[r2SCAN meta-GGA] ordered Mg0.25Cd0.75Te0.5S0.25Se0.25 [Pm, No. 6]: static εr = 9.3